Computed values

r2SCAN+rVV10 gives the TaB2(0001)/YFeO3(110) interface (remark: this method failed a lab check: work of separation) a work of separation (WoS) of 2.73 J m-2.
r2SCAN+rVV10 gives the KHoS2(0001)/GaAs(111)A interface, coincidence cell 3 a work of separation (WoS) of 0.335 J m-2, a shortest interatomic distance across the interface of 3.30 Å and an interface dipole Δ of -1.68 eV.